DFT results

Within r2SCAN+rVV10//rev-vdW-DF2, Al(acac)* → Al* + acac* on the Ru(10-11) surface (acac: acetylacetonate) (remark: this method puts whole depositions too far uphill) is found to have an energy of reaction with all species adsorbed separately of 0.06 eV. Within r2SCAN+rVV10//rev-vdW-DF2, BH2N(CH3)2* dissociation into N(CH3)2* and BH2* on Mo(110) (remark: not checked against measurements) is found to have an energy of reaction with all species adsorbed separately of 0.30 eV. Within rev-vdW-DF2, the reaction Ti(CH3CH(CH2)CH3)I3* + H* → TiI3* + CH3CH(CH3)CH3* on Al-terminated γ-TiAl(110) (remark: this method puts whole depositions too far uphill) is found to have an energy of reaction with all species adsorbed separately of -0.18 eV. Within HSE06-D3(BJ)//r2SCAN+rVV10, the etch step (*Si)2(*SiH)SiF + HF(g) + HF(g) → (*Si)2SiF2 + *SiH2 + HF(g) (HF breaking the Si-Si dimer bond, with a second HF as the proton's relay) on Si(100)-(2×1) passivated with one H per dimer atom (two per dimer) (1.18 nm² supercell) (remark: not checked against measurements; other bonds change too) is found to have an energy of reaction from the isolated reactants to the adsorbed products, without desorption of 0.20 eV. Within rev-vdW-DF2//r2SCAN+rVV10, the reaction O-H* + Hf(NMe2)4 → O-Hf(NMe2)3* + HNMe2 (Hf(NMe2)4 = tetrakis(dimethylamido)hafnium) at a full inhibitor layer of trimethoxy(propyl)silane (bound by Si(nPr)(OMe)3 + H* → SiC5H13O2* + CH4O; 2.5 per nm²) on a-HfO2 with an OH site density of 6.7 sites/nm² (surface cell area 1.19 nm²) (remark: not checked against measurements; one patch of a glass that a learned potential made) is found to have a ΔE, separated reactants → adsorbed products of 1.02 eV and a reaction energy from the separated reactants to the separated products of 0.70 eV. the decomposition step of surface-bound cyclic C(CH2CH3)CH2CH2CH2CH to cyclic C(CH2CH3)CH2CH2CHCH plus adsorbed H on Ir(111) was studied in rev-vdW-DF2 (remark: not checked against measurements), where its energy of reaction with all species adsorbed separately equals -0.33 eV. Within r2SCAN+rVV10, the reaction RuO4 → RuO3* + O* at a full inhibitor layer of N,N-dimethylaniline (bound by PhNMe2 → C8H10N* + ½ H2; 2.2 per nm²) on bare TiN(100) (1.78 nm² cell) (remark: not checked against measurements; its electronic state is in doubt) is found to have a ΔE, separated reactants → adsorbed products of -5.97 eV. Within HSE06-D3(BJ)//r2SCAN+rVV10, the reaction [C2H5O]* + MoO2Cl2 → Cl* + [C2H5O]MoO2Cl at a full inhibitor layer of ethanol (bound by EtOH + OH* → C2H5O* + H2O; 4.1 per nm²) on a-TiO2 with an OH site density of 4.1 sites/nm² (surface cell area 1.46 nm²) (remark: not checked against measurements; in the adsorbed product the ligand only bridges to the surface; one patch of a glass that a learned potential made) is found to have a ΔE, separated reactants → adsorbed products of -0.90 eV. Within rev-vdW-DF2, the loss of one F atom from adsorbed Al(CH3)3F to the Rh(111) surface, leaving Al(CH3)3* and F* (remark: this method puts whole depositions too far uphill; a bond is so stretched that an adsorbate may be little more than its pieces; a pose with a barely broken bond is lower) is found to have an energy of reaction with all species adsorbed separately of 0.13 eV. Within r2SCAN+rVV10//rev-vdW-DF2, the reaction NiCp2* → Ni(Cp)* + (Cp)* on Ni-terminated δ-Ni2Si(100) (axes b < a < c) (remark: this method puts whole depositions too far uphill) is found to have an energy of reaction with all species adsorbed separately of -2.49 eV. the reaction O2* → 2 O* on Si-terminated hexagonal MoSi2(10-11) was studied in rev-vdW-DF2 (remark: not checked against measurements), where its energy of reaction with all species adsorbed separately equals -4.03 eV. The reaction Si-O + HCl → Si-Cl + H-O of one molecule with one Si-O bond in glassy SiO2 (single 1.63 Å bond picked for low TS energy, attacked Si 4-fold coordinated by O, leaving O 2-fold coordinated by Si, bond angle at that O 122°) was studied in rev-vdW-DF2 on r2SCAN+rVV10 geometries (remark: the same calculation in r2SCAN+rVV10 missed its lab check on reaction energies; a learned potential made the glass), where its E(product) − E(empty glass) − E(free molecule) equals 0.36 eV. The reaction Ru(tmm)(CO)3 → Ru(tmm)(CO)2* + CO* (Ru(tmm)(CO)3 = tricarbonyl(trimethylenemethane)ruthenium) at a full inhibitor layer of ethanethiol (bound by EtSH → C2H5S* + ½ H2; 6.1 per nm²), less one molecule per cell, on clean Cu(111) surface (surface cell area 1.48 nm²) was studied in optB88-vdW//r2SCAN+rVV10 (remark: not checked against measurements; a surface atom is drawn up, over an unknown barrier), where its ΔE, separated reactants → adsorbed products equals 0.68 eV. The reaction Cl* + H* → HCl(g) (recombinative desorption) at two neighbouring atoms of a step's edge (Si-Cl and Si-H) on 4H-SiC(000-1) with single-bilayer steps and hydrogen passivation everywhere but the reaction site (2.62 nm² supercell) was studied in rev-vdW-DF2//r2SCAN+rVV10 (remark: not checked against measurements), where its reaction energy including product desorption equals 4.05 eV.